Simulation summary

Crystal; Space group; System; Functional; Remark; Result
Nb2W6Mo3; C2/m; (110) surface, 8.8 Å film; DFT-LDA; -; electronic density of states near the Fermi level (within about 0.2 eV) 0.861 states/eV per atom
Ir5Co4; I4/mmm; (100) surface, 7.8 Å film; HSE06 hybrid DFT; "not the ground state; doubtful: the cells may be in different spin or electronic states, so their differences needn't come from the stated change"; net spin moment 1.32 μB/atom
FeGaHfRu(110); F-43m; 8.6 Å thick film; HSE06 hybrid DFT; doubtful: it includes the strain energy of another functional's geometry; surface energy σ 1.16 J/m2
CTaTi; P3m1; neutral Ti-on-Ta antisite defect (Ti_Ta), 27-atom supercell; r2SCAN+rVV10; -; electronic density of states near the Fermi level (within about 0.4 eV) 0.710 states/eV per atom
AuGeAs2; I-42d; -; r2SCAN+SOC; -; electronic density of states near the Fermi level (within about 0.4 eV) 0.404 states/eV per atom
AcLi3P2; P-3m1; -; HISS; -; "elastic constant C44 44.57 GPa; Poisson's ratio (Voigt–Reuss–Hill average) 0.196; polycrystalline P-wave velocity 5.093 km s⁻¹; polycrystalline transverse sound velocity 3.133 km s⁻¹; Debye temperature (elastic) 386.4 K"
Al3Au7La2; P2/m; Si substituting for Al (Si_Al) (next to 2 Al and 6 Au), site fraction 1/6; OFR2; -; electronic density of states near the Fermi level (within about 0.4 eV) 0.435 states/eV per atom
BiO6VZn2; P-1; Ti substituting for Bi (Ti_Bi), site fraction 1/4; r2SCAN meta-GGA; -; substitution energy E_sub -3.43 eV